Simulation summary

compound	space group	method	average QTAIM atomic volume of Li [Å^3]	average QTAIM atomic volume of Mg [Å^3]	average QTAIM atomic volume of Ni [Å^3]	average QTAIM atomic volume of Ir [Å^3]	average QTAIM atomic volume of Sn [Å^3]
Li2Mg2NiIrSn2	P-4m2	r²SCAN	3.4	6.1	21.9	31.9	26.9